DFT results

ordered PtGe0.5Si0.5 (space group P21/m), +1% biaxial strain in the (001) plane, other dimensions held by CHGNet 0.3.0 (machine-learned potential) (remark: doubtful: it relaxed to a cell whose proportions differ from the given one's by over 8%) -> strain energy 2.596 meV per atom, ⟨σ∥⟩ (tension positive) 2.459 GPa
Al2BaB2O7 (space group R32), -1.5% biaxial strain in the (0001) plane by revPBE+D3 (remark: doubtful) -> harmonic mean of the directional hole effective masses 5.532 m_e
ordered In0.75Ga0.25P (space group Cm), -0.5% biaxial strain in the (100) plane by DFT-PBE -> longest In bond length in the first coordination shell 2.592 Å, perpendicular strain ε⊥ along the (100) normal 0.246 %
Cu3Au-type Pt3Sc by DFT (r2SCAN) -> mean density of states in a window of roughly ±0.2 eV centred on EF 0.667 states/eV per atom, average vF 4.020 10⁵ m/s
Sn2K2Se5 (space group C2/c), at 3 GPa by DFT (r2SCAN) -> effective mass of electrons 0.44 m_e
Ta3Co8Al (space group R3m) by DFT-PBEsol -> mass per unit volume 12.01 g cm⁻³, mean nearest-neighbour distance 2.444 Å, lattice parameter a 4.670 Å, c-axis length 22.88 Å, mean bond length between the Co site and its 6 nearest neighbours 2.335 Å
ordered Cd0.5Zn0.5MnS2 (space group Pm) by DFT-PBE (remark: not the ground state) -> harmonic mean of the directional hole effective masses 0.363 m_e, max. atomic spin moment ms 4.327 Bohr magnetons
SnInAg5Sb (space group Pmm2), +3% biaxial strain in the (001) plane by DFT-PBEsol (remark: doubtful) -> strain energy 5.941 meV per atom